Simulation summary

When NiCu3Al2 (P-3m1) is calculated with RPA@r²SCAN, the formation energy is -0.03 eV per atom.

We ran PET-OMAD-S (machine-learned potential) on RbCsIn2Se4 (P-6m2) and found that its formation energy is -0.83 eV per atom.

When PtAg3 (Pm-3m) is calculated with DFT-r2SCAN, the formation energy is -0.02 eV per atom.

When CuGaSnTe4 (I-4) is calculated with vdW-DF-cx (remark: doubtful: it includes the strain energy of another functional's geometry), the formation energy is -0.15 eV per atom.

We ran DFT-r2SCAN on Li2Cd2PSb (R3m) and found that its formation energy is -0.49 eV per atom.

When BaSr2Pb3SeS5 (Cm) is calculated with DFT-HSE06, the formation energy is -1.43 eV per atom.

We ran DFT-PBEsol on YScN2 (Pmmn) and found that its formation energy is -1.94 eV per atom.

We ran DFT-PBEsol on TiMo3CN (Imm2) and found that its formation energy is -0.52 eV per atom.

We ran BEEF-vdW on Pt4Pd3Al (I4/mmm) and found that its formation energy is -0.35 eV per atom.

When Ag2CdPbS4 (I-42m) is calculated with DFT (LDA), the formation energy is -0.27 eV per atom.

When Sn4HgPbS2Te4 (Cm) is calculated with DFT-r2SCAN, the formation energy is -0.31 eV per atom.

We ran HSE06+D3(BJ) on ZrNb2Se4Te2 (P3m1) and found that its formation energy is -0.93 eV per atom.

When Sn2ZrF8 (C2/m) is calculated with DFT (LDA) (remark: doubtful: it includes the strain energy of another functional's geometry), the formation energy is -3.09 eV per atom.

We ran LAK on TiNi2Si2 (P4/mbm) (remark: doubtful: it includes the strain energy of another functional's geometry) and found that its formation energy is -0.38 eV per atom.

When titanium orthosilicate (F-43m) is calculated with SevenNet-l3i5 (machine-learned potential), the formation energy is -2.90 eV per atom.

When Al2S2Se (C2/m) is calculated with HSE06+D3(BJ), the formation energy is -1.17 eV per atom.

When InGa4AsN3Sb (Cm) is calculated with DFT-r2SCAN, the formation energy is -0.13 eV per atom.

When SrAg3AlGa (P63/mmc) is calculated with DFT-r2SCAN, the formation energy is -0.23 eV per atom.

When ZrPbTe (P4/nmm) is calculated with DFT (LDA) (remark: doubtful: it includes the strain energy of another functional's geometry), the formation energy is -0.56 eV per atom.

When InGaAl2Sb4 (Amm2) is calculated with DFT-PBEsol, the formation energy is -0.08 eV per atom.

We ran DFT (LDA) on Ti3S2Se4 (P-3m1) (remark: doubtful: it includes the strain energy of another functional's geometry) and found that its formation energy is -1.24 eV per atom.

When MgAu2ZnAl (P3m1) is calculated with DFT (LDA), the formation energy is -0.41 eV per atom.

When Hg4S2SeTe (I-42m) is calculated with PET-MAD-S 1.6 (machine-learned potential), the formation energy is -0.21 eV per atom.

We ran DFT-PBEsol on AlGa4As5 (R3m) and found that its formation energy is -0.34 eV per atom.